Compound & Symmetry & System & Method & Result \\
\hline
Sr2ZrPbO6 & P4/mmm & on the lattice of Sr2ZrTiO6 & DFT (LDA) & mean distance to the nearest neighbour 2.143 Å; mean distance from the Pb site to its 6 nearest neighbours 2.010 Å \\
tetragonal Rb5Sr2As3 & I4/mmm & fixed K5Sr2As3 cell & DFT-PBE & mean distance to the nearest neighbour 3.396 Å; mean distance from the Rb site to its first shell of neighbours 3.710 Å \\
α-lithium aluminate & R-3m & +1.5% (0001) biaxial strain, out-of-plane dimension fixed & DFT-PBEsol & mean distance to the nearest neighbour 1.980 Å; shortest distance from O to its first shell of neighbours 1.931 Å; longest distance from O to its first shell of neighbours 2.126 Å \\
orthorhombic WMoO6 & Pmc21 & +1.5% (001) biaxial strain, out-of-plane dimension fixed & rev-vdW-DF2 & mean distance to the nearest neighbour 1.791 Å; shortest distance from O to its first shell of neighbours 1.679 Å; longest distance from O to its first shell of neighbours 2.099 Å \\